r2SCAN+rVV10 gives HgIn2Te2Se2 [P1, triclinic] a number of 5d electrons per mercury atom in filled states of 10, a centroid of the occupied Hg 5d PDOS (E_VBM = 0) of -6.66 eV, a number of 5s electrons per indium atom in filled states of 1.1, a centroid of the occupied In 5s PDOS (E_VBM = 0) of -5.92 eV, a number of 5p electrons per indium atom in filled states of 1.7 and a number of 5s electrons per tellurium atom in filled states of 1.8.
r2SCAN+U predicts that MnSe3O9 [Cc, monoclinic] has a number of 3d electrons per manganese atom in filled states of 5.1, a centroid of the occupied Mn 3d PDOS (E_VBM = 0) of -1.84 eV, a number of 4p electrons per selenium atom in filled states of 1.7, a centroid of the occupied Se 4p PDOS (E_VBM = 0) of -5.85 eV, a number of 2p electrons per oxygen atom in filled states of 4.8 and a centroid of the occupied O 2p PDOS (E_VBM = 0) of -3.32 eV.